DFT results

At the r2SCAN on HSE06 geometries level, an aluminum–gold defect pair (Al_Si–Au_Si) in diamond cubic Si [Fd-3m] (charge 0, spin 1, about C3v symmetry, nucleus: Si with 4 Si at 2.34 to 2.36 Å, 3.91 Å from the atom with the most spin, mean of 6 alike) (remark: the ground state is unsure; the isotropic part lacks core polarization) shows a ²⁹Si Fermi contact term of -5.43 MHz and an A_dip(²⁹Si) (A∥ = A_iso + 2A_dip) of -1.86 MHz.
At the r2SCAN on HSE06 geometries level, a sulfur-on-carbon substitution next to a vanadium-on-silicon substitution in 4H-SiC (4H polytype, charge 0, spin 3/2, on the quasi-cubic site of C and the quasi-cubic site of Si, about Cs symmetry, nucleus: Si with 4 C at 1.83 to 1.93 Å, 2.71 Å from the atom with the most spin, mean of 2 alike) (remark: the isotropic part lacks core polarization) shows a ²⁹Si Fermi contact term of -8.96 MHz and an A_dip(²⁹Si) (A∥ = A_iso + 2A_dip) of -0.41 MHz.
According to DFT-HSE06, a hafnium–vacancy defect pair (Hf_Si–V_N) in beta-Si3N4 (charge -2, spin 1/2, on the N site with 3 Si at a mean 1.74 Å, about Cs symmetry, nucleus: Si with 4 N at 1.68 to 1.75 Å, 3.03 Å from the atom with the most spin, mean of 2 alike) (remark: the isotropic part lacks core polarization) has a ²⁹Si Fermi contact term of -9.51 MHz and an A_dip(²⁹Si) (A∥ = A_iso + 2A_dip) of -0.58 MHz.
According to PBEsol on HSE06 geometries, a fluorine–fluorine defect pair (F_O–F_O) in sinoite (Si2N2O) (charge -1, spin 1/2, about Cs symmetry, nucleus: Si with 3 N at 1.74 to 1.77 Å, 2.94 Å from the atom with the most spin, mean of 2 alike) (remark: this charge is never the stable one; the isotropic part lacks core polarization) has a ²⁹Si Fermi contact term of -12.5 MHz and an A_dip(²⁹Si) (A∥ = A_iso + 2A_dip) of -1.01 MHz.